Calculated properties

Q: What does HSEsol give for NiMo in Pmma, No. 51?
A: The lowest zone-centre optic mode frequency (negative when imaginary) is 56.03 cm⁻¹.

Q: What does GFN1-xTB (tight binding) give for Al2Ga2BP5 in R3m, No. 160?
A: The bulk modulus B0 is 81 GPa.